Simulation summary

Compound	Space group	System	Theory	Calculated bandgap energy [eV]	observed
Sr2ZrTaO6	Fm-3m	-	OFR2	0.0	-
PbZn2SnTe4	Pmmm	-	HSE06	0.0	-
Rb2HgSnSe4	I-42m	at the lattice parameters of K2HgSnSe4	HLE16	2.0	-
Ag2Bi2ZrO4Se2	I4/mmm	+1.5% biaxial strain in the (001) plane, other dimensions held	HSE06	1.3	-
CsTlVF2Br4	I-4m2	-	DD-r²SCANH	3.6	-
TiRh	P4/mmm	-2% biaxial strain in the (001) plane	HSE06	0.0	unstrained TiRh (phase not stated): band gap 0 eV (a metal, no gap)
ordered Mg0.75Zn0.25Se0.5Te0.5	Pmm2	-	HSE06	2.5	-
Pd4Ni4Pt	I4/mmm	-	r2SCAN	0.0	-